First-principles data

Task: estimate the PBEsol result for a CuInP2S6-type monolayer of CuInP2Se6 (in a form with the mobile ion in the middle plane, moved towards the other metal, on the polar form's lattice) (remark: not checked against measurements).
Answer: relative energy (polar phase taken as zero) 51.49 meV per 10-atom cell

Q: What does r²SCAN+rVV10 give for a CuInP2S6-type monolayer of CuInP2S6 (at +4% biaxial strain, in a form with the mobile ion in the middle plane, moved towards the other metal, on the polar form's lattice) (remark: not checked against measurements)?
A: The relative energy (polar phase taken as zero) is 247.86 meV per 10-atom cell.